BaAg3Zn2 in Cmcm, (110) facet; r2SCAN+rVV10; surface energy γ 0.86 J/m2
Hf4N5 in I4/m, (100) facet; r2SCAN; surface energy γ 1.70 J/m2
CuScSnS3 in Cmc2_1; r2SCAN; bulk modulus K 45 GPa
ZrB12 (zirconium dodecaboride) in Fm-3m; r2SCAN; E_f -0.23 eV per atom
ordered Mg0.25Hg0.75S in I-42m; r2SCAN+rVV10; modulus of rigidity 15 GPa; Young's modulus 40 GPa
MgSb2O4 in P4_2/mbc; r2SCAN; electronic part of the relative permittivity at the r²SCAN level 4.20
AgHf14ZrO32 in P1; PBE0; E_f -3.35 eV per atom
scheelite-type potassium periodate; r2SCAN; modulus of rigidity 14 GPa; Young's modulus 36 GPa
ordered Mg0.2Zn0.8Se in P3m1; r2SCAN; density 4.82 g/cc; E_compound − E_competing phases 14 meV/atom; cohesive energy 2.99 eV per atom
AgAuTeS3 in P21/c; HSE06; calculated Eg (direct) 1.70 eV; bandgap calculated with spin–orbit coupling (SOC) 1.66 eV
CaFe2O4-type BaGd2O4, (302) facet; r2SCAN; surface energy γ 1.04 J/m2
Heusler Co2FeGe; the study of a magnetic slab (r2SCAN); bulk-to-surface increase in magnetic moment Δμ of the most strongly magnetic species 0.04 μ_B